DFT results

Q: What does r2SCAN+rVV10 with HSE06 band edges give for Cmcm Al2TiO5(010) on F-43m ZnSe(110)?
A: The VBO (Al₂TiO₅ − ZnSe) is -2.70 eV and the CBO (Al₂TiO₅ − ZnSe) is -0.320 eV.

Q: What does HSE06 with r2SCAN's spin-orbit shift give for the 2D heterostructure BN/CdI₂?
A: The calculated band gap of CdI₂ is 3.12 eV and the calculated band gap of BN is 5.65 eV.